PBEsol predicts that Si: the Si(001) surface with 1 B, 4 P and 1 H added, structure 01337e has an E_rel (start = 0) of -0.52 eV.